Calculated properties

PdAuNiSn2 (P3m1), (11-20) surface, 4.4 Å film / r2SCAN / surface energy 0.81 J/m2
TaMo2CN2 (P-6m2), (11-20) surface, 8.7 Å film / PBEsol / surface energy 3.16 J/m2
(100)-oriented GaAg2SrS4 surface (I-42m), 13.5 Å thin film / HISS (remark: doubtful: it includes the strain energy of another functional's geometry) / surface energy 0.43 J/m2
(110)-oriented In4AgMg5 surface (P4/mmm), 6.9 Å thin film / PET-OMat-S (machine-learned potential) / surface energy 0.54 J/m2
(11-20)-oriented AlCaAsO surface (P63mc), 3.9 Å thin film / r2SCAN+D3(BJ) / surface energy 0.95 J/m2
(110)-oriented In2ZnPd8 surface (C2/m), 3.9 Å thin film / PBEsol / surface energy 1.73 J/m2
MgPbF6 (R-3), (11-20) surface, 10.6 Å film / r2SCAN+SOC (remark: doubtful: it includes the strain energy of another functional's geometry) / surface energy 0.72 J/m2
(101)-oriented Co2RhHf3 surface (P4/mmm), 11.9 Å thin film / SevenNet-l3i5 (machine-learned potential) / surface energy 1.47 J/m2